First-principles data

r²SCAN + a Boltzmann size-effect model run on Ca1 Cu2 Si2 (space group #139), (001) surface orientation, [100] transport direction, no grain boundaries, purely diffuse surface scattering (remark: not checked against measurements; its bulk resistivity comes from a calculation that missed its lab check) finished: resistivity of a 5 nm wide square wire at 295 K = 39.9 uOhm cm, resistivity of a 10 nm wide square wire at 295 K = 24.3 uOhm cm, resistivity of a 20 nm wide square wire at 295 K = 16.5 uOhm cm
r²SCAN + a Boltzmann size-effect model run on rhodium, (111) surface orientation, [10-1] transport direction, no grain boundaries, purely diffuse surface scattering (remark: not checked against measurements) finished: resistivity of a 5 nm wide square wire at 295 K = 9.97 uOhm cm, resistivity of a 10 nm wide square wire at 295 K = 7.26 uOhm cm, resistivity of a 20 nm wide square wire at 295 K = 5.85 uOhm cm
PBEsol + a Boltzmann size-effect model run on Heusler Rh2CuSn, no grain boundaries, completely diffuse surface scattering, orientation average (remark: not checked against measurements; its bulk resistivity comes from a calculation that missed its lab check) finished: resistivity of a 5 nm wide square wire at 295 K = 31.5 uOhm cm, resistivity of a 10 nm wide square wire at 295 K = 18.4 uOhm cm, resistivity of a 20 nm wide square wire at 295 K = 11.7 uOhm cm, resistivity of a 50 nm wide square wire at 295 K = 7.46 uOhm cm
r²SCAN + a Boltzmann size-effect model run on B2 AgZn, no grain boundaries, completely diffuse surface scattering, orientation average (remark: not checked against measurements; its bulk resistivity comes from a calculation that missed its lab check) finished: resistivity of a 5 nm wide square wire at 295 K = 21.3 uOhm cm, resistivity of a 10 nm wide square wire at 295 K = 13.3 uOhm cm, resistivity of a 20 nm wide square wire at 295 K = 9.19 uOhm cm, resistivity of a 50 nm wide square wire at 295 K = 6.79 uOhm cm